Computed values

Within r2SCAN on HSE06 geometries, the complex formed by substitutional Y on the Al site and substitutional Zn on the Al site (YAl–ZnAl) in Al1 N1 (charge +1, spin 1, about C1 symmetry, nucleus: Al with 4 N at 1.85 to 1.88 Å, 1.87 Å from the atom with the most spin) is found to have an aluminum-27 nuclear quadrupole coupling eQV_zz/h of -4.61 MHz and a Voronoi spin population of the atom of -0.005 electrons.